With DFT-PBE, we obtain for ordered Hf<sub>0.75</sub>Zr<sub>0.25</sub>O<sub>2</sub> (space group Amm2, orthorhombic) (ε_[001] = -1%, uniaxial) a maximum first-shell O–neighbour separation r<sub>max</sub> of 2.083 Å and an avg. transverse strain ε<sub>T</sub> of 0.099 %.
With DFT-PBE, we obtain for Ba<sub>2</sub>ScTaO<sub>6</sub> (space group Amm2, orthorhombic) a maximum first-shell O–neighbour separation r<sub>max</sub> of 2.205 Å.
With DFT-PBEsol, we obtain for Ba<sub>2</sub>TiSnO<sub>6</sub> (space group Amm2, orthorhombic) (ε_[001] = +1.6%, uniaxial) a maximum first-shell O–neighbour separation r<sub>max</sub> of 2.078 Å and an avg. transverse strain ε<sub>T</sub> of -0.279 %.
Calculations on orthorhombic perovskite strontium zirconium trioxide (space group Pnma, orthorhombic) (ε<sub>biax</sub> = +2.25% in the (001) plane) with DFT-PBEsol yield a maximum first-shell O–neighbour separation r<sub>max</sub> of 2.128 Å and an out-of-plane strain normal to (001) of -1.841 %.
Calculations on Li4TiCO6 (space group C2) (-3% biaxial strain in the (001) plane) with DFT-r2SCAN yield a maximum first-shell O–neighbour separation r<sub>max</sub> of 1.923 Å and an out-of-plane strain normal to (001) of 4.696 %.
With DFT-PBEsol, we obtain for Nb<sub>2</sub>O<sub>5</sub> (diniobium pentoxide) (space group Pmm2, orthorhombic) (ε<sub>biax</sub> = -1.6% in the (010) plane) a maximum first-shell O–neighbour separation r<sub>max</sub> of 2.127 Å and an out-of-plane strain normal to (010) of 1.056 %.
Calculations on Mg<sub>2</sub>ZrO<sub>4</sub> (space group Imma, orthorhombic) (ε_[010] = +1%, uniaxial) with DFT-PBEsol yield a maximum first-shell O–neighbour separation r<sub>max</sub> of 2.130 Å and an avg. transverse strain ε<sub>T</sub> of -0.303 %.
Calculations on Si<sub>2</sub>GeO<sub>6</sub> (space group C222, orthorhombic) with DFT-PBEsol yield a maximum first-shell O–neighbour separation r<sub>max</sub> of 1.733 Å.
With DFT-PBE, we obtain for monoclinic hafnium(IV) oxide (ε_[010] = +2%, uniaxial) (remark: doubtful) a maximum first-shell O–neighbour separation r<sub>max</sub> of 2.279 Å.
Calculations on Na<sub>4</sub>B<sub>2</sub>O<sub>5</sub> (space group C2/c, monoclinic) (ε<sub>biax</sub> = +1% in the (100) plane) with DFT-PBE yield a maximum first-shell O–neighbour separation r<sub>max</sub> of 1.449 Å and an out-of-plane strain normal to (100) of -0.759 %.
Calculations on PdCo<sub>2</sub>NiO<sub>4</sub> (space group P2/m, monoclinic) (ε<sub>biax</sub> = -2.25% in the (100) plane) with DFT-PBE yield a maximum first-shell O–neighbour separation r<sub>max</sub> of 1.955 Å and an out-of-plane strain normal to (100) of 2.209 %.
With DFT-PBEsol, we obtain for SiO<sub>2</sub> (silicon(IV) oxide) (space group P1, triclinic) a maximum first-shell O–neighbour separation r<sub>max</sub> of 1.645 Å.
Calculations on monoclinic rubidium tantalate (space group C2/m, monoclinic) (ε_[010] = +3.6%, uniaxial) with DFT-PBEsol yield a maximum first-shell O–neighbour separation r<sub>max</sub> of 2.094 Å and an avg. transverse strain ε<sub>T</sub> of -1.085 %.
With DFT-r2SCAN, we obtain for TaNbO<sub>5</sub> (space group Pmn2<sub>1</sub>, orthorhombic) (ε_[001] = +1.5%, uniaxial) a maximum first-shell O–neighbour separation r<sub>max</sub> of 2.265 Å and an avg. transverse strain ε<sub>T</sub> of -0.502 %.
With DFT-PBE, we obtain for ordered Hf<sub>0.25</sub>Zr<sub>0.75</sub>O<sub>2</sub> (space group Amm2, orthorhombic) (15 GPa) a maximum first-shell O–neighbour separation r<sub>max</sub> of 2.077 Å and a volume strain ε<sub>V</sub> of -7.175 %.
With DFT-r2SCAN, we obtain for HfVO<sub>4</sub> (space group Pc, monoclinic) (ε<sub>biax</sub> = -2% in the (001) plane) a maximum first-shell O–neighbour separation r<sub>max</sub> of 2.252 Å and an out-of-plane strain normal to (001) of 1.839 %.
Calculations on La<sub>3</sub>NbO<sub>7</sub> (space group Cmcm, orthorhombic) (ε_[100] = -1.2%, uniaxial) with DFT-r2SCAN yield a maximum first-shell O–neighbour separation r<sub>max</sub> of 2.432 Å and an avg. transverse strain ε<sub>T</sub> of 0.486 %.
With DFT-PBEsol, we obtain for ZrSi<sub>2</sub>O<sub>6</sub> (space group C222, orthorhombic) (ε<sub>biax</sub> = -1.2% in the (001) plane) a maximum first-shell O–neighbour separation r<sub>max</sub> of 1.623 Å and an out-of-plane strain normal to (001) of 1.537 %.
With DFT-PBE, we obtain for Pb2SbNbO6 (space group Amm2) (+1% biaxial strain in the (010) plane) a maximum first-shell O–neighbour separation r<sub>max</sub> of 1.988 Å.
With DFT-r2SCAN, we obtain for SbAsTa2O8 (space group P1) a maximum first-shell O–neighbour separation r<sub>max</sub> of 2.117 Å.
Calculations on HfZr2TiO8 (space group Cm) (+1.5% uniaxial strain along [100]) with DFT-PBE yield a maximum first-shell O–neighbour separation r<sub>max</sub> of 2.265 Å and an avg. transverse strain ε<sub>T</sub> of -0.546 %.
With DFT-PBEsol, we obtain for CrMnO<sub>4</sub> (space group Cmmm, orthorhombic) a maximum first-shell O–neighbour separation r<sub>max</sub> of 1.889 Å.
Calculations on Hg2TeO3 (space group Pma2) (at 0.5 GPa) with r²SCAN+D3(BJ) yield a maximum first-shell O–neighbour separation r<sub>max</sub> of 2.193 Å and a volume strain ε<sub>V</sub> of -2.384 %.
With DFT-PBEsol, we obtain for Sr<sub>2</sub>ScNbO<sub>6</sub> (space group Amm2, orthorhombic) (ε<sub>biax</sub> = +3% in the (010) plane) a maximum first-shell O–neighbour separation r<sub>max</sub> of 2.211 Å and an out-of-plane strain normal to (010) of -1.809 %.